| compound | symmetry | case | theory | remark | result |
|---|---|---|---|---|---|
| Mg0.875Cr0.125O | Fm-3m | disordered solid solution | r2SCAN | - | mean sizes of spin moments in atomic spheres (Cr) 3.10 μB |
| Nb2TiBa3O9 | P-3m1 | - | r2SCAN+U | - | widest phonon gap 10 cm-1 |
| amorphous Te0.55Ge0.32As0.13 | - | - | r2SCAN with HSE06's shift | a learned potential made the glass; this method failed a lab check: Tauc gap, between like materials | calculated Tauc gap 0.554 eV |
| PdMnF6 | R-3 | - | r2SCAN+U | - | electron density of states mass 13 m_e; effective density of conduction states at 300 K 1.1e+21 per cm³; distance to the next conduction band of its spin 0.02 eV; hole mass 8.5 m_e; hole density of states mass 12 m_e; effective density of valence states at 300 K 1e+21 per cm³ |
| Ba2B10O17 | P-1 | electrons | r2SCAN + SOC | - | Seebeck coefficient at 300 K (doping 1e+21 per cm³) -59 μV/K |
| FeCaCl6 | C2/c | - | r2SCAN+U+rVV10 | - | electron mass (at 18° from the normal to the ab plane) 2.7 m_e; electron mass (at 18° from a) 25 m_e |
| ZrHg3S2F6 | P-3m1 | - | r2SCAN | - | field gradient Vzz (Hg) -60.0 ×10²¹ V/m²; field gradient's asymmetry (Hg) 0.16; quadrupole coupling size (Hg) 561 MHz; highest NQR line (Hg) 282 MHz |
| K8I3Cl4 | C2/m | - | r2SCAN+rVV10 | - | formation energy -1.83 eV per atom |
| Ga4Au2Sc3 | C2/m | - | r2SCAN | - | field gradient Vzz (Au) 34.2 ×10²¹ V/m²; field gradient's asymmetry (Au) 0.17; quadrupole coupling size (Au) 453 MHz; highest NQR line (Au) 227 MHz |
| Al2IrFe | P4/mmm | - | r2SCAN | - | field gradient Vzz (Ir) 15.0 ×10²¹ V/m²; field gradient's asymmetry (Ir) 0.00; quadrupole coupling size (Ir) 296 MHz; highest NQR line (Ir) 148 MHz |
| CoPd6Pt | C2/m | - | r2SCAN + SOC | - | orbital moments (spins along [1 0 0.37], Co) 0.083 μB; orbital moments (spins along [1 0 0.37], Pt) 0.167 μB |
| AuSi | C2/m | 197Au Mössbauer spectrum | r2SCAN | - | quadrupole splitting (Au) 5.07 mm/s; field gradient Vzz (Au) 47.5 ×10²¹ V/m²; field gradient's asymmetry (Au) 0.19 |